Computed values

When CaBi2O4 [C2/c, #15] is calculated with the study of doping limits (r²SCAN, against HSE06's band edges), the n-type doping limit below the CBM is 0.77 eV and the p-type pinning level E_pin − E_VBM is 1.42 eV.

When Ta2Ga [I4/mcm, #140] is calculated with r2SCAN meta-GGA, the shear elastic modulus is 132 GPa and the elastic modulus is 325 GPa.

We ran r2SCAN meta-GGA on LuZrCo4B4 [P4/mmm, #123] and found that its elongation of the equilibrium crystal shape is 1, its particle flatness (Wulff model) is 1.31, its area fraction of the dominant facet family in the Wulff shape is 31 %, its weighted surface energy of the Wulff shape is 2.64 J/m2, its formation energy of a 5-nanometer particle is -0.346 eV per atom and its Wulff shape sphericity Ψ is 0.95.

We ran r2SCAN meta-GGA on FePt2 [I4/mmm, #139] and found that its net magnetization is 1.3 μB/atom.